{"formula": "hydroxylated (-111) surface of monoclinic ZrO2 with 4.5 bridging OH groups per nm²", "case": "C atom (in C4H11N2Zr; bonded to 2 H, N and Zr, and to Zr of the surface) of the adsorbed product of the step O-Zr(NMe2)3* → O-Zr(NMe2)(NMeCH2)* + HNMe2 (earlier: Zr(NMe2)4 binds at O-H and loses NMe2 as HNMe2), adsorption density 0.75 nm⁻²", "xc": "PBEsol ΔSCF on r²SCAN+rVV10 geometries", "remark": "not checked against measurements; the product may have lower forms", "C 1s CLS relative to gas-phase Zr(NMe2)4 reference (C bonded to 3 H and N, mean over 8 atoms) [eV]": -2.21}
{"formula": "α-cristobalite SiO2(101) surface with 2.4 OSi(CH3)3 and 2.4 OH groups per nm²", "case": "C atom (in a molecule with no bond to the surface; bonded to 3 H and C; one of 6 alike) of intact adsorbed Mo(NtBu)2(NMe2)2, adsorption density 0.61 nm⁻²", "xc": "r²SCAN ΔSCF on r²SCAN+rVV10 geometries", "remark": "not checked against measurements; one of several forms of this termination", "core-level C 1s binding-energy shift (relative to C bonded to 3 H and C in gaseous Mo(NtBu)2(NMe2)2) [eV]": -0.60, "initial-state part of the C 1s shift (relative to C bonded to 3 H and C in gaseous Mo(NtBu)2(NMe2)2) [eV]": -0.08, "final-state (screening) part of the C 1s shift (relative to C bonded to 3 H and C in gaseous Mo(NtBu)2(NMe2)2) [eV]": -0.52}
{"formula": "clean anatase TiO2(101)", "case": "C atom (bonded to 3 H and Si; one of 3 alike) of intact adsorbed SiMe3(OMe), adsorption density 0.86 nm⁻²", "xc": "PBEsol ΔSCF on r²SCAN+rVV10 geometries", "remark": "not checked against measurements", "C 1s BE shift, ref. C bonded to 3 H and Si in gaseous SiMe3(OMe) [eV]": 0.16}
{"formula": "SiO2 on the (0001) and (000-1) surfaces of 4H-SiC", "case": "C atom (bonded to 1 B at 1.64 Å and 3 Si at 1.90 to 1.91 Å; bonded to the added B; 1.3 Å into the 4H-SiC from the interface at the Si face (0001) of 4H-SiC) at a Si dangling bond (backed by three C) with B in place of the Si (charge 0; 1.2 Å into the 4H-SiC from the interface at the Si face (0001) of 4H-SiC) in a stack", "xc": "PBEsol ΔSCF on HSE06 geometries", "remark": "atoms' shifts narrowly missed their lab check; one small model of the interface", "C 1s core-level shift relative to the same atom in the defect-free structure [eV]": 0.21, "contribution of initial-state effects to the carbon 1s XPS shift compared with the same atom without the defect [eV]": 0.25, "final-state (screening) contribution to the C 1s binding energy shift relative to the same atom in the defect-free structure [eV]": -0.04}
{"formula": "clean TiN(100)", "case": "C atom (in C2H5Zn; bonded to 2 H, C and Zn) of the adsorbed product of the step ZnEt2 → ZnEt* + Et*, adsorption density 0.86 nm⁻²", "xc": "PBEsol ΔSCF on r²SCAN+rVV10 geometries", "remark": "not checked against measurements; the product may have lower forms", "core-level C 1s binding-energy shift (relative to C bonded to 2 H, C and Zn in gaseous ZnEt2, after adding the adsorbate-free surface's work function) [eV]": -2.73}
{"formula": "bare Ta(110)", "case": "C atom (in CO; bonded to O, and to 4 Ta of the surface) of the adsorbed product of the step Mo(CO)6 → Mo(CO)5* + CO*, coverage 0.81 per nm²", "xc": "PBEsol ΔSCF on r²SCAN+rVV10 geometries", "remark": "not checked against measurements; the product may have lower forms", "C 1s core-level shift (work function of the adsorbate-free surface added) with respect to C bound to O and Mo in gaseous molybdenum hexacarbonyl [eV]": -4.15}
{"formula": "bare (1-102) surface of α-Al2O3", "case": "C atom (bonded to O and 2 C; one of 2 alike) of intact adsorbed acetylacetone (enol), adsorption density 0.82 nm⁻²", "xc": "r²SCAN ΔSCF on r²SCAN+rVV10 geometries", "remark": "not checked against measurements; at best metastable, as a reacted form is lower; less sure, as electrons probably drifted into a level that the hole pulls down", "core-level C 1s binding-energy shift relative to C bonded to O and 2 C in gaseous Hacac, C-O 1.25 Å, C-C 1.43 to 1.50 Å [eV]": 0.36, "final-state (screening) part of the C 1s shift (relative to C bonded to O and 2 C in gaseous Hacac, C-O 1.25 Å, C-C 1.43 to 1.50 Å) [eV]": -1.45}
{"formula": "4H-SiC", "case": "defect pair of H in an interstitial position and a Sc-for-Si substitution, 4H polytype, charge -2, on the Si site with 4 C at 1.88 to 1.89 Å, atom: C with 3 Si at 1.80 to 1.83 Å and 1 Sc at 2.13 Å, 2.1 Å from the defect", "xc": "r²SCAN ΔSCF", "remark": "such values missed their lab check", "ΔEB(C 1s) relative to the same site in the perfect lattice [eV]": -1.95, "C 1s BE shift referenced to the mean over C sites in the pristine host [eV]": -1.97, "initial-state contribution to the C 1s core-level shift relative to the same site in the perfect crystal [eV]": -1.87, "final-state contribution to the C 1s core-level shift relative to the same site in the perfect crystal [eV]": -0.08}
{"formula": "p(2×2) asymmetric-dimer reconstruction of clean Ge(100)", "case": "C atom (bonded to 2 F and C, and to Ge of the surface; C-F 1.36 to 1.37 Å, C-C 1.50 Å, C-surface Ge 2.03 Å) of intact adsorbed hexafluorobutadiene, adsorption density 0.78 nm⁻²", "xc": "r²SCAN ΔSCF on r²SCAN+rVV10 geometries", "remark": "not checked against measurements", "C 1s BE shift (reference: C attached to C and 2 F in C4F6 vapor) [eV]": -2.63, "initial-state C 1s CLS vs. C with 2 F and one C as nearest neighbors in C4F6 vapor [eV]": -0.40, "final-state contribution to the C 1s core-level shift relative to C bonded to 2 F and C in gas-phase C4F6 [eV]": -2.23}
{"formula": "bare NiSi (010) substrate (Pnma axes, b < a, c)", "case": "C atom (bonded to 3 H and C; one of 2 alike) of intact adsorbed SiH3(NEt2), adsorption density 0.89 nm⁻²", "xc": "r²SCAN ΔSCF on r²SCAN+rVV10 geometries", "remark": "not checked against measurements; the thin slab distorts; the surface is metastable, as it has a lower form", "core-level C 1s binding-energy shift (relative to C bonded to 3 H and C in gaseous SiH3(NEt2), after adding the adsorbate-free surface's work function) [eV]": -0.64, "initial-state part of the C 1s shift (relative to C bonded to 3 H and C in gaseous SiH3(NEt2), after adding the adsorbate-free surface's work function) [eV]": 1.36, "final-state (screening) part of the C 1s shift (relative to C bonded to 3 H and C in gaseous SiH3(NEt2), after adding the adsorbate-free surface's work function) [eV]": -2.00}
{"formula": "(100)-oriented Si0.5Ge0.5 in the 2×1 dimer reconstruction with one chemisorbed H at every dimer atom", "case": "C atom (in C4H9O; bonded to 2 H and 2 C; one of 2 alike) of reacted butanal (turned into C4H9O (with H from the slab, on Si)), adsorption density 0.82 nm⁻²", "xc": "HSE06 ΔSCF on r²SCAN+rVV10 geometries", "remark": "not checked against measurements; one random arrangement of the alloy; other products may be lower", "core-level C 1s binding-energy shift (relative to C bonded to 2 H and 2 C in gaseous butanal, a mean over 2 such atoms) [eV]": -1.84}
{"formula": "Ru(0001), with a full layer of H in fcc hollows", "case": "C atom (bonded to 2 H, N and C; one of 4 alike) of intact adsorbed SiH2(NEt2)2, coverage 0.63 per nm²", "xc": "RPBE ΔSCF on r²SCAN+rVV10 geometries", "remark": "not checked against measurements; at best metastable, as a reacted form is lower", "core-level C 1s binding-energy shift (relative to C bonded to 2 H, N and C in gaseous SiH2(NEt2)2, after adding the adsorbate-free surface's work function) [eV]": -0.77}
{"formula": "hydroxylated (001) surface of monoclinic HfO2 with 7.6 bridging OH groups per nm²", "case": "C atom (bonded to H and 2 C) of intact adsorbed hexafluoroacetylacetone (enol), adsorption density 0.95 nm⁻²", "xc": "HSE06 ΔSCF on r²SCAN+rVV10 geometries", "remark": "not checked against measurements; at best metastable, as a reacted form is lower", "C 1s core-electron binding energy shift (ΔCEBE) relative to C bonded to H and 2 C in the free Hhfac molecule [eV]": -2.23}
{"formula": "β-Si3N4(0001) (6.0 NH2/nm², 6.0 NH/nm²)", "case": "C atom (in C5H5Ni; bonded to H and 2 C; one of 3 alike) of the adsorbed product of the step N-H* + NiCp2 → N-Ni(C5H5)* + CpH, adsorption density 0.67 nm⁻²", "xc": "PBEsol ΔSCF on r²SCAN+rVV10 geometries", "remark": "not checked against measurements; the product may have lower forms", "C 1s binding energy shift relative to C bonded to 4 H in gas-phase CH4 [eV]": -3.66}
{"formula": "bare Mo(110)", "case": "C atom (bonded to N and 3 C) of intact adsorbed tBuNH2, coverage 0.89 per nm²", "xc": "RPBE ΔSCF on r²SCAN+rVV10 geometries", "remark": "not checked against measurements", "core-level C 1s binding-energy shift (relative to C bonded to N and 3 C in gaseous tBuNH2, after adding the adsorbate-free surface's work function) [eV]": -0.34}
{"formula": "fluorinated wurtzite ZnO(10-10) with 11.9 F per nm²", "case": "C atom (bonded to 3 H and Si; one of 3 alike) of intact adsorbed SiMe3(NMe2), adsorption density 0.75 nm⁻²", "xc": "PBEsol ΔSCF on r²SCAN+rVV10 geometries", "remark": "not checked against measurements; the surface is metastable, as it has a lower form; a bond of the surface opens", "EB(C 1s) − EB(C 1s of C bonded to 3 H and one Si in SiMe3(NMe2) gas) [eV]": 0.87}